Computed values

When C₂SSbTi₄ (space group P6̄m2, no. 187) is calculated with r2SCAN, the shortest Ti–C distance is 2.15 Å, the shortest Ti–S distance is 2.51 Å and the shortest Ti–Sb distance is 2.90 Å.

When Au₂Ba₆P (space group Pnnm, no. 58) is calculated with r2SCAN, the shortest Ba–P distance is 3.18 Å and the shortest Ba–Au distance is 3.31 Å.

We ran r2SCAN on Ca₃Ni₂Sn₄ (space group C2/m, no. 12) and found that its shortest Ni–Sn distance is 2.51 Å, its shortest Ca–Ni distance is 3.10 Å and its shortest Ca–Sn distance is 3.24 Å.

When AuRuZn₂ (space group P4/mmm, no. 123) is calculated with r2SCAN, the shortest Ru–Zn distance is 2.59 Å and the shortest Au–Zn distance is 2.73 Å.

We ran r²SCAN+U on Cl₄CoCu₂ (space group I4̄2m, no. 121) and found that its shortest Co–Cl distance is 2.29 Å and its shortest Cu–Cl distance is 2.31 Å.

When Al₉Ca₃Mg₂ (space group Immm, no. 71) is calculated with r2SCAN, the Al–Al nearest-neighbor distance is 2.65 Å, the shortest Mg–Al distance is 2.80 Å and the shortest Ca–Al distance is 3.19 Å.

When Co₂H₆HfTh (space group R3̄m, no. 166) is calculated with r2SCAN, the shortest Co–H distance is 1.62 Å, the shortest Hf–H distance is 2.06 Å and the shortest Th–H distance is 2.46 Å.

When YAgSnTe3 (space group Cmcm) is calculated with r²SCAN+rVV10, the shortest Ag–Te distance is 2.77 Å, the shortest Y–Te distance is 3.10 Å and the shortest Sn–Te distance is 3.28 Å.